Simulation summary

PET-MAD-S 1.6 (machine-learned potential) run on NbNF [Cmmm] finished: lowest q = 0 optical phonon frequency ν_opt (minus sign if imaginary) = -266.7 cm-1
DFT-r2SCAN run on PdSb4 [Ccce] finished: volumetric mass density = 7.792 g/cc, average nearest-neighbor distance = 2.768 Å, a = 6.357 Å, lattice parameter b = 12.08 Å, c = 6.589 Å, average nearest-neighbor distance at the 2-coordinate Sb site = 2.884 Å